bare Ir(111), band of the C-H stretch of CH2 bonded to C and Ir (the lower in wavenumber of 2 such; one mode per cell) at the reacting site after the step ZnEt* → Zn* + Et* (earlier: ZnEt2 dissociates at its bond to Et), 1.0 nm² cell by r2SCAN+rVV10 (remark: noisy force constants; the product may have lower forms) => Cartesian force constant of the bonded pair projected onto the bond axis 27.3 eV/Å²
amorphous SiO2 with 4.1 OH per nm², band of the Si-O stretch of OH bonded to Si (the higher in wavenumber of 2 such; 2 modes per cell) at the reacting site after the step O-H* + SiMe3(NMe2) → O-SiMe2(NMe2)* + CH4, 1.5 nm² cell by r2SCAN+rVV10 (remark: one small patch, and a learned potential made the glass; noisy force constants; the product may have lower forms) => Cartesian force constant of the bonded pair projected onto the bond axis 29.5 eV/Å², contrib. of named motion to band 78 %